| Crystal | Space group | Theory | Plasma frequency [eV] | Fermi velocity vF (rms) [×10⁵ m/s] | Bulk resistivity × electron mean free path [×10⁻¹⁶ Ω m²] | Minimum unscreened plasma frequency [eV] | Highest plasma frequency ωp in any direction [eV] | ρλ product along the best axis [×10⁻¹⁶ Ω m²] |
|---|---|---|---|---|---|---|---|---|
| AuTe2S | P-1 | r2SCAN+rVV10 | 3.00 | 5.34 | 31.7 | 1.82 | 4.46 | 16.1 |
| LiMg2In3 | Cmmm | r2SCAN | 7.81 | 12.5 | 10.7 | 7.25 | 8.35 | 9.62 |
| In2Bi | I4/mmm | r2SCAN+rVV10 | 8.65 | 12.7 | 8.68 | 8.25 | 9.40 | 7.54 |
| LaSnSi | Cmcm | r2SCAN | 4.03 | 6.40 | 21.2 | 1.69 | 5.31 | 12.7 |